Computed values

Calculations on Zn at the Σ3 symmetric tilt boundary with (112) boundary plane and [11̄0] tilt axis in fcc Cu (one solute atom per 0.63 nm²) with PBEsol (remark: the same calculation in r2SCAN missed its lab check) yield a segregation energy from a substitutional site in bulk Cu (negative if bound) (most stable site) of -0.07 eV.
Calculations on manganese at the coincidence-lattice interface of copper (111) with the tantalum-terminated (0001) face of WC-type TaN (one solute atom per 0.66 nm², matched at 4:3 surface cells, rotated by 30°, TaN strained by -0.6% and -0.6%) with r2SCAN (remark: not checked against measurements; an idealized interface, with no sites tried inside the TaN) yield a segregation energy from a substitutional site in bulk Cu (negative if bound) (most stable site) of -0.04 eV.
With RPBE, we obtain for F at the Cu/TiN coincidence phase boundary with (111) planes facing each other and N-terminated TiN (one solute atom per 0.66 nm², matched at 4:3 surface cells, rotated by 30°, TiN strained by -2.4% and -2.4%) (remark: not checked against measurements; an idealized interface, with no sites tried inside the TiN) a segregation energy from a substitutional site in bulk Cu (negative if bound) (most stable site) of -0.81 eV.